First-principles data

Formula	Symmetry	Method	Result
Sr4Al6O12Te sodalite	-	DD-r2SCANH with spin-orbit coupling	calculated band gap 4.98 eV
rhombohedral HgCd4Te5	No. 160	r2SCAN	static permittivity 12.9
tetragonal RbHI2	No. 140	HSE06	calculated band gap 4.78 eV
TiSn9O20	C2/m	r2SCAN	energy of formation -2.00 eV per atom